Calculated properties

With PBEsol, we obtain for antipolar orthorhombic (Pbca) ZrO2 with Al on 6.25% of the cation sites and compensating vacancies on 1.56% of the O sites (clamped to the polar phase's (001) plane at 0% biaxial strain, in its own lowest orientation, one quasi-random Zr30Al2O63 cell) (remark: not checked against measurements) a shortest edge of the pseudocubic cell of 5.010 Å, a middle edge of the pseudocubic cell of 5.033 Å and a longest edge of the pseudocubic cell of 5.241 Å.
Calculations on tetragonal (P42/nmc) ZrO2 with La on 18.8% of the cation sites and compensating vacancies on 4.69% of the O sites (stress-free, one quasi-random Zr26La6O61 cell) with PBEsol (remark: not checked against measurements; the tetragonal cell is distorted, and is tetragonal only on average; nearer to cubic than to tetragonal) yield a shortest edge of the pseudocubic cell of 5.183 Å, a middle edge of the pseudocubic cell of 5.193 Å and a longest edge of the pseudocubic cell of 5.213 Å.
With LDA, we obtain for HfO2 in the tetragonal P42/nmc phase (epitaxial constraint: polar phase (101), biaxial strain 0%, orientation chosen by lowest energy for this phase) (remark: not checked against measurements) a shortest edge of the pseudocubic cell of 4.977 Å, a middle edge of the pseudocubic cell of 5.013 Å and a longest edge of the pseudocubic cell of 5.113 Å.
With LDA, we obtain for monoclinic (P21/c) ZrO2 with In on 6.25% of the cation sites and compensating vacancies on 1.56% of the O sites (clamped to the polar phase's (001) plane at -2% biaxial strain, in its own lowest orientation, one quasi-random Zr30In2O63 cell) (remark: not checked against measurements) a shortest edge of the pseudocubic cell of 4.924 Å, a middle edge of the pseudocubic cell of 5.108 Å and a longest edge of the pseudocubic cell of 5.336 Å.
Calculations on orthorhombic HfO2 (Pbcn, nonpolar) doped with 12.5 cation% Ta and 6.25 anion% N (fully relaxed, single Hf28Ta4O60N4 SQS) with PBEsol (remark: not checked against measurements) yield a shortest edge of the pseudocubic cell of 4.889 Å, a middle edge of the pseudocubic cell of 5.181 Å and a longest edge of the pseudocubic cell of 5.713 Å.
With PBEsol, we obtain for Y,F-codoped monoclinic HfO2 (P21/c) with Y on 3.12% of cation sites and F on 1.56% of anion sites (fully relaxed, single Hf31YO63F SQS) (remark: not checked against measurements) a shortest edge of the pseudocubic cell of 5.111 Å, a middle edge of the pseudocubic cell of 5.181 Å and a longest edge of the pseudocubic cell of 5.282 Å.
Calculations on tetragonal P42/nmc HfO2 co-doped with Ta on 3.12% of cation sites and N on 1.56% of anion sites (fully relaxed, single Hf31TaO63N SQS) with PBEsol (remark: not checked against measurements; the tetragonal cell is distorted, and is tetragonal only on average) yield a shortest edge of the pseudocubic cell of 5.050 Å, a middle edge of the pseudocubic cell of 5.085 Å and a longest edge of the pseudocubic cell of 5.172 Å.
Calculations on monoclinic (P21/c) ZrO2 with Ge on 6.25% of the cation sites (stress-free, one quasi-random Zr30Ge2O64 cell) with PBEsol (remark: not checked against measurements) yield a shortest edge of the pseudocubic cell of 5.115 Å, a middle edge of the pseudocubic cell of 5.157 Å and a longest edge of the pseudocubic cell of 5.327 Å.